[r2SCAN+rVV10] GaTiSbO6 (Fdd2): calculated density = 5.84 g/cm³, energy above the convex hull of competing phases = -3 meV/atom, cohesive energy = 5.47 eV atom⁻¹